Computed values

Calculations on a Cl atom (bonded to Ti; Cl-Ti 2.17 Å) of intact adsorbed TiCl4 on fluorinated monoclinic HfO2(001) surface with 7.6 bridging F atoms per nm² (at a coverage of 0.95/nm²) with r2SCAN ΔSCF on r2SCAN+rVV10 geometries (remark: not checked against measurements; one of several forms of this termination; the surface is metastable, as it has a lower form) yield a core-level Cl 2p3/2 binding-energy shift (relative to Cl bonded to Ti in gaseous TiCl4) of -1.25 eV, an initial-state part of the Cl 2p3/2 shift (relative to Cl bonded to Ti in gaseous TiCl4) of -0.10 eV and a final-state (screening) part of the Cl 2p3/2 shift (relative to Cl bonded to Ti in gaseous TiCl4) of -1.15 eV.

Calculations on a Cl atom (in Cl5Mo; bonded to Mo; accepting an H bond from O; one of 5 alike) of reacted MoCl5 (turned into Cl5HMoO (with OH from the slab, with no bond to the surface)) on hydroxylated α-Al2O3(0001), with 15.3 bridging OH per nm² (coverage 0.73 per nm²) with HSE06 ΔSCF on r2SCAN+rVV10 geometries (remark: not checked against measurements; other products may be lower) yield a core-level Cl 2p3/2 binding-energy shift (relative to Cl bonded to H in gaseous HCl) of -4.77 eV.